Computed values

Within PET-MAD-S 1.6 (machine-learned potential), SnGe5Si2 in P3m1 (P3m1 ordered phase, 10% dissimilar pairs) is found to have an E_f of 0.06 eV atom⁻¹.
Within DFT-PBEsol, NaSbTe2 in R-3m (ε = +3.6% along [0001], all other strain components zero) is found to have an average nearest-neighbor distance of 3.127 Å, a shortest center-to-vertex distance in the Sb coordination polyhedron of 3.071 Å and a longest Sb bond length in the first coordination shell of 3.071 Å.
Within TASK, KNaCl2 in P-3m1 (+1.5% (0001) biaxial strain) is found to have an electron effective mass of 0.49 m0.
Within DFT-PBE, a sheet of InGaS2 (on the lattice of InGaSe2) is found to have an average nearest-neighbor distance of 2.451 Å, a vertical height h between the lowest and highest atoms of 4.753 Å and an average nearest-neighbor distance at the 3-coordinate S site of 2.507 Å.
Within SevenNet-l3i5 (machine-learned potential), Ge7Sn3 in Imm2 is found to have a lowest ω_opt(Γ) (< 0 if imaginary) of 44.84 cm^-1.
Within DFT-PBEsol, Hf3NbO8 in P-4m2 is found to have a mean atomic volume of 10.7 Å³ per atom.
Ge3Si3N8 in R3 (+1% biaxial strain in the (0001) plane) was studied in MACE-MPA-0 (machine-learned potential), where its mean atomic volume equals 10.9 Å³ per atom.
A nanosheet of TaMoS4 (+3% equibiaxial in-plane strain) was studied in MACE-MPA-0 (machine-learned potential), where its strain energy equals 23.23 meV per atom and its avg. in-plane σ2D (tension > 0) equals 3.720 N/m.